First-principles data

Crystal & Symmetry & Theory & Remark & Result \\
\hline
cubic gallium phosphide (110) on cubic copper niobium sulfide (110) & - & r²SCAN+rVV10 & - & ideal work of separation (W_sep) 0.759 J m-2; shortest film–substrate distance 2.21 Å; interface dipole potential -1.28 eV \\
rhombohedral KPrO₂(0001) on cubic cadmium fluoride (111) & - & r²SCAN+rVV10 & - & ideal work of separation (W_sep) 0.395 J m-2; shortest film–substrate distance 2.85 Å; interface dipole potential -2.26 eV \\
film of rhombohedral nickel subsulfide (011̄2) on rhombohedral SrZrN₂(101̄4), fit 2 & - & r²SCAN+rVV10 with HSE06 band edges & this method failed a lab check: a barrier's change between two metals on one substrate & n-type Schottky barrier height 0.200 eV; p-type Schottky barrier height 0.947 eV \\
Fm-3m Pd(111) on P3221 SiO2(01-11) & - & r²SCAN+rVV10 & - & shortest film–substrate distance 2.13 Å; interface dipole potential -0.267 eV \\
ZnₓCd₁₋ₓSe (x = 0.3125)/Cd₀.₃₁₂₅Mg₀.₆₈₇₅S₀.₄₃₇₅Se₀.₅₆₂₅ heterojunction on a (001) InP substrate & - & HSE06 with spin–orbit coupling & - & CBO (Cd₀.₃₁₂₅Mg₀.₆₈₇₅S₀.₄₃₇₅Se₀.₅₆₂₅ − Zn₀.₃₁₂₅Cd₀.₆₈₇₅Se) 0.664 eV; VBO (Zn₀.₃₁₂₅Cd₀.₆₈₇₅Se − Cd₀.₃₁₂₅Mg₀.₆₈₇₅S₀.₄₃₇₅Se₀.₅₆₂₅) 0.738 eV; calculated bandgap of Zn₀.₃₁₂₅Cd₀.₆₈₇₅Se 1.56 eV; calculated bandgap of Cd₀.₃₁₂₅Mg₀.₆₈₇₅S₀.₄₃₇₅Se₀.₅₆₂₅ 2.96 eV \\
BeSiSb2 & I-42d & r²SCAN+rVV10 & - & interfacial adhesion work with MgO(001) computed using r2SCAN+rVV10 0.72 J m-2; γ_int with MgO(001) (r2SCAN+rVV10) 1.49 J m-2; r2SCAN+rVV10 wetting ratio with MgO(001) 0.38 \\
gallium germanium telluride/In2Se3-oct van der Waals heterostructure & - & HSE06 with r²SCAN's spin-orbit shift & unreliable, as it has next to no gap & calculated bandgap of In₂Se₃-oct 1.50 eV; calculated bandgap of GaGeTe 1.58 eV \\
R-3m KTbS2(10-11) on P42/mnm SnO2(100) & - & r²SCAN+rVV10 with HSE06 band edges & 4f levels left out & VBO (KTbS₂ − SnO₂) 2.30 eV; CBO (KTbS₂ − SnO₂) 2.58 eV \\